{"formula": "LaCo5", "sg": "Imma", "xc": "r²SCAN+SOC", "orbital moment μL of La for spins parallel to the a axis [μB]": -0.028, "orbital moment μL of La for b-axis magnetisation [μB]": -0.022}
{"formula": "Ga4Co5La2", "sg": "Fmmm, orthorhombic", "xc": "r²SCAN+SOC", "orbital moment μL of La for spins parallel to the a axis [μB]": -0.019}
{"formula": "Pt3Ni6LaCa2", "sg": "R-3m, rhombohedral", "xc": "r²SCAN+SOC", "orbital moment μL of Ni for spins parallel to the a axis [μB]": 0.029}
{"formula": "Fe3MnTi2", "sg": "P63/mmc, hexagonal", "xc": "r²SCAN+SOC", "orbital magnetic moment of manganese with spins along c [μB]": -0.001, "orbital magnetic moment of iron with spins along c [μB]": 0.039, "orbital moment μL of Ti for spins parallel to the a axis [μB]": -0.017, "orbital moment μL of Mn for spins parallel to the a axis [μB]": 0.003, "orbital moment μL of Fe for spins parallel to the a axis [μB]": 0.036}
{"formula": "Ga2MnSc3", "sg": "Cmmm, orthorhombic", "xc": "r²SCAN+SOC", "orbital moment μL of Mn for spins parallel to the a axis [μB]": 0.013, "orbital moment μL of Mn for b-axis magnetisation [μB]": 0.012}
{"formula": "IrCrSrP2", "sg": "I-4m2, tetragonal", "xc": "r²SCAN+SOC", "orbital magnetic moment of chromium with spins along c [μB]": 0.046, "orbital magnetic moment of iridium with spins along c [μB]": 0.042, "orbital magnetic moment of phosphorus with spins along c [μB]": 0.003, "orbital moment μL of Ir for spins parallel to the a axis [μB]": 0.000}
{"formula": "RhCo2W", "sg": "Cmcm, orthorhombic", "xc": "r²SCAN+SOC", "orbital moment μL of W for b-axis magnetisation [μB]": 0.016, "orbital magnetic moment of tungsten with spins along c [μB]": 0.004}
{"formula": "AlFe3Ge", "sg": "R-3m, rhombohedral", "xc": "r²SCAN+SOC", "orbital magnetic moment of iron with spins along c [μB]": 0.058, "orbital moment μL of Fe for spins parallel to the a axis [μB]": 0.053}